α-cristobalite SiO2(101) with 4.9 single silanols per nm², band of the antisymmetric deformation of CH3 bonded to C (4 modes per cell) at the reacting site after the step O-H* + Hf(MeCp)2Me(OMe) → O-Hf(MeCp)2Me* + MeOH, 1.6 nm² cell by r2SCAN+rVV10 (remark: such values missed their lab check in r2SCAN+rVV10; the product may have lower forms) → intensity-weighted average harmonic wavenumber 1489 cm^-1, harmonic wavenumber ν̃ of the deuterated analogue (D instead of H) 1062 cm^-1